Q: What does r2SCAN+U give for beta-CrPO₄ (Cmcm) (at T = 600 K)?
A: The phonon thermal conductivity in the a direction inside one 100 nm grain is 12 W/(m·K), the κ_L along b in a single 100 nm grain is 8.4 W/(m·K) and the c-axis lattice thermal conductivity of a single 100 nm grain is 9.5 W/(m·K).

Q: What does DFT-HSE06 give for NbTiO₄ (P2₁/c)?
A: The high-frequency dielectric constant is 5.93, the refractive index is 2.44, the birefringence is 0.322, the optical reflectivity at photon energies below E_g is 0.175 and the electronic polarisability is 10.2 Å³ per formula unit.

Task: estimate the r2SCAN+U and HSE06 result for FeNaF₃ (Cmcm).
Answer: high-frequency dielectric constant 2.17, ionic contribution to the dielectric constant 5.28, refractive index 1.47, birefringence 0.041, optical reflectivity at photon energies below E_g 0.037 and electronic polarisability 3.93 Å³ per formula unit

Task: estimate the DFT-r2SCAN result for Tm₄Na₅Si₄O₁₆F (I4̄).
Answer: rms displacement of O along c at 298 K 0.087 Å, rms vibrational amplitude of oxygen in a direction perpendicular to c at 298 K 0.085 Å, rms displacement of F along c at 298 K 0.108 Å and rms vibrational amplitude of fluorine in a direction perpendicular to c at 298 K 0.092 Å